Computed values

[LDA] ScBa2TaO6 (space group Pmm2, orthorhombic) (remark: doubtful: it includes the strain energy of another functional's geometry): formation energy per atom = -3.5 eV per atom
[PBEsol] Ir3VO6 (space group R3, rhombohedral): formation energy per atom = -0.8 eV per atom
[PBE] HfWN2 (space group P-6m2, hexagonal): formation energy per atom = -0.9 eV per atom
[PBE] ZnPbCl6 (space group R-3, rhombohedral): formation energy per atom = -0.7 eV per atom
[PBE] NiAs-type NiTe (remark: doubtful: it includes the strain energy of another functional's geometry): formation energy per atom = -0.2 eV per atom; vs measured: formation enthalpy -37.6 kJ/mol (NiAs type, 298 K)
[PBE] Cs3K3O2Br2 (space group Fmmm, orthorhombic): formation energy per atom = -1.3 eV per atom
[SCAN] Pt2Ni2GeSi3 (space group Pm, monoclinic) (remark: doubtful: it includes the strain energy of another functional's geometry): formation energy per atom = -0.6 eV per atom
[PBE] V8CN (space group P4/mmm, tetragonal): formation energy per atom = -0.3 eV per atom
[PBE] Co2Cu3Al5 (space group P4/mmm, tetragonal): formation energy per atom = -0.4 eV per atom
[SevenNet-0 (machine-learned potential)] Ir2NiCoAl4 (space group Cmmm, orthorhombic): formation energy per atom = -0.8 eV per atom
[LDA] CoCuIn (space group P3m1, trigonal): formation energy per atom = 0.1 eV per atom
[PBE] Fe9Pt2Co (space group P4/mmm, tetragonal): formation energy per atom = -0.1 eV per atom
[PBE] InGa4P3Sb2 (space group Cm, monoclinic): formation energy per atom = -0.2 eV per atom
[r²SCAN] BaCaZr2O6 (space group P4/mmm, tetragonal) (remark: doubtful: it includes the strain energy of another functional's geometry): formation energy per atom = -3.5 eV per atom
[MS2] Pt2Pd3Ge2V3 (space group P3m1, trigonal) (remark: doubtful: it includes the strain energy of another functional's geometry): formation energy per atom = 0.0 eV per atom
[PET-MAD-S 1.6 (machine-learned potential)] MgCdZnS3 (space group P3m1): formation energy per atom = -1.0 eV per atom
[PBE] Hf2GeSiO8 (space group Cmmm, orthorhombic): formation energy per atom = -2.7 eV per atom
[PBEsol+D3] GaAl5N6 (space group P31m) (remark: doubtful: it includes the strain energy of another functional's geometry): formation energy per atom = -1.5 eV per atom
[MACE-MPA-0 (machine-learned potential)] As8S9 (space group R-3m, rhombohedral) (remark: doubtful: it includes the strain energy of another functional's geometry): formation energy per atom = 0.0 eV per atom
[PBEsol] Cu3NF3 (space group Pm-3m): formation energy per atom = -0.7 eV per atom
[r²SCAN] MnAl (space group Pm-3m) (remark: not the ground state; doubtful: it includes the strain energy of another functional's geometry): formation energy per atom = -0.1 eV per atom; vs measured: MnAl (phase not stated): formation enthalpy -43.4 kJ/mol
[PBE] ScZnInC2 (space group P-4m2): formation energy per atom = 0.5 eV per atom
[LDA] ScB3N4 (space group Pmm2) (remark: doubtful: it includes the strain energy of another functional's geometry): formation energy per atom = -0.7 eV per atom
[PBE+D3(BJ)] NbMo2ReS8 (space group P-6m2): formation energy per atom = -0.9 eV per atom